formula	symmetry	system	theory	volume [Å³/atom]
LiSrIn3P4	P-43m, #215	-	MACE-MPA-0 (machine-learned potential)	26.8
ordered Si0.5Ge0.5	Imm2, #44	-	PBEsol	21.3
YCoGa5	P4/mmm	-	PBE	17.5
NbWMo	P3m1	-1% biaxial strain in the (0001) plane	PBEsol	15.9